Computed values

| compound | space group | theory | bulk modulus K [GPa] | experiment |
|---|---|---|---|---|
| rhombohedral Y3Zn2Al7 intermetallic | R-3m | DFT-r2SCAN | 87 | - |
| orthorhombic CaRh6In5 intermetallic | Cmmm | DFT-r2SCAN | 150 | - |
| rhombohedral YMg3Rh8 intermetallic | R3m | DFT-r2SCAN | 166 | - |
| hexagonal Ba3Co(CN)3 | P63/m | DFT-r2SCAN | 56 | - |
| pyrochlore In2Si2O7 | - | DFT-r2SCAN | 263 | - |
| orthorhombic Ca2NiGe3 (calcium nickel germanide) | Pmm2 | DFT-r2SCAN | 65 | - |
| tetragonal CdSnSb2 (cadmium tin antimonide) | I-42d | r²SCAN+rVV10 | 45 | - |
| tetragonal Mn3Fe intermetallic | I4/mmm | DFT-r2SCAN | 101 | - |
| tetragonal Ir4InB4 (iridium indium boride) | P42/n | DFT-r2SCAN | 234 | - |
| trigonal ordered WTe0.5Se1.5 | P3m1 | r²SCAN+rVV10 | 50 | - |
| orthorhombic MnRh6Ga5 intermetallic | Cmmm | DFT-r2SCAN | 208 | - |
| monoclinic ordered Zr0.5Ti0.5Au3 | C2/m | DFT-r2SCAN | 157 | - |
| La2Zn2O5 | Pnma | DFT-r2SCAN | 124 | - |
| trigonal MnS2 (manganese sulfide) | P-3m1 | r²SCAN+rVV10 | 37 | MnS2 (hauerite, Pa-3): bulk modulus 76 GPa (powder, isothermal, static compression) |
| La3Au8Ga3 | C2/m | DFT-r2SCAN | 97 | - |
| cubic AgCuCr4Se8 (silver copper chromium selenide) | F-43m | DFT-r2SCAN | 75 | - |
| triclinic Zn3In2O6 (zinc indium oxide) | P1 | DFT-r2SCAN | 148 | - |
| hexagonal SmCuAl intermetallic | P-62m | DFT-r2SCAN | 82 | - |
| orthorhombic BaMg4Au intermetallic | Pmma | DFT-r2SCAN | 32 | - |
| TiIrPdAl | I-4m2 | DFT-r2SCAN | 213 | - |
| tetragonal BaPt2S3 (barium platinum sulfide) | P41212 | DFT-r2SCAN | 71 | - |
| orthorhombic CaIrSi2 (calcium iridium silicide) | Cmcm | DFT-r2SCAN | 116 | - |
| orthorhombic CaAg4Ge2 (calcium silver germanide) | Cmmm | DFT-r2SCAN | 78 | - |
| tetragonal BaSr2Zn3 intermetallic | P4/mmm | DFT-r2SCAN | 26 | - |